First-principles data

With PBEsol, we obtain for CoCrBe2 (space group Fm-3m) an elastic modulus C12 of 147.1 GPa, an elastic modulus C44 of 147.1 GPa, a highest spin magnetic moment among all atomic sites of 2.129 μ_B, a polycrystalline Poisson's ratio ν (Hill average) of 0.293, a longitudinal acoustic velocity (polycrystalline average) of 6.915 km/s and a shear sound speed (polycrystalline) of 3.741 km/s.
Calculations on Pd2TiZrSi4 (space group Pm) with PBEsol yield a lattice parameter a of 4.842 Å, a b of 3.737 Å, a c lattice constant of 6.727 Å, a crystallographic density Dx of 6.334 g/cc, an average distance from each atom to its closest neighbor of 2.474 Å and a conventional unit cell angle β of 90.30 deg.